1. O-Zr-Al glass (18.2 at.% Zr and 18.2 at.% Al, balance O), Mg on the Al site (MgAl), site average, EF = 0 at the VBM, chemical potentials from bulk hcp Mg and fcc Al: r2SCAN (remark: the same calculation in HSE06 failed its lab check; a learned potential made the glass) formation energy of the defect with charge 0 3.23 eV, formation energy of the defect with charge -1 3.55 eV
2. O-Hf-Si glass (16.7 at.% Hf and 16.7 at.% Si, balance O), Fe interstitial defect (Feᵢ), average over sites, Fermi level at the valence band maximum, chemical potential of Fe set to bcc metal: r2SCAN (remark: the same calculation in HSE06 failed its lab check; a learned potential made the glass) formation energy of the defect with charge +3 -3.99 eV, formation energy of the defect with charge +2 -3.65 eV, formation energy of the defect with charge +1 -0.77 eV, formation energy of the defect with charge 0 3.35 eV
3. O-Zr glass (33.3 at.% Zr, balance O), N on the O site (NO), avg. over sites, EF = 0 at the VBM, N₂ and O₂ molecule references: r2SCAN (remark: the same calculation in HSE06 failed its lab check; a learned potential made the glass) formation energy of the defect with charge +1 3.68 eV, formation energy of the defect with charge 0 5.36 eV, formation energy of the defect with charge -1 6.59 eV
4. amorphous Ta2O5, C on O's site, mean over sites, Fermi level at the valence band's top, against graphite and O2 molecules: r2SCAN (remark: the same calculation in HSE06 failed its lab check; a learned potential made the glass) formation energy of the defect with charge +2 2.35 eV, formation energy of the defect with charge +1 4.92 eV, formation energy of the defect with charge 0 7.48 eV, formation energy of the defect with charge -1 10.29 eV, formation energy of the defect with charge -2 12.63 eV